Calculated properties

DFT-r2SCAN gives amorphous indium gallium zinc oxide (In:Ga:Zn = 1:1:4 in atomic ratio) with interstitial hydrogen (N = 156 atoms, sample 6) (remark: a learned potential made the glass; the activation energy is too high, to judge by measurements) a long-range migration barrier from the lowest-energy site, charge state +1 of 1.16 eV. HSE06 (relaxed in HSE06) predicts that V_O in a-In-Ga-Zn-O (In:Ga:Zn = 1:3:2) (N = 168 atoms, sample 6) (remark: a learned potential made the glass; not checked against measurements) has a long-range migration barrier from the lowest-energy site, charge state +2 of 1.69 eV. DFT-HSE06 predicts that an O vacancy in amorphous In-Ga-Zn oxide (In:Ga:Zn = 4:1:1) (174-atom sample no. 4) (remark: a learned potential made the glass; not checked against measurements; corrected for the glass's own relaxation) has a long-range migration barrier from the lowest-energy site, charge state +2 of 1.59 eV. DFT-r2SCAN gives a-In$_{2}$O$_{3}$:H_i (mean across samples) (remark: a learned potential made the glass; the activation energy is too high, to judge by measurements) a long-range migration barrier from the lowest-energy site, charge state +1 of 1.37 eV.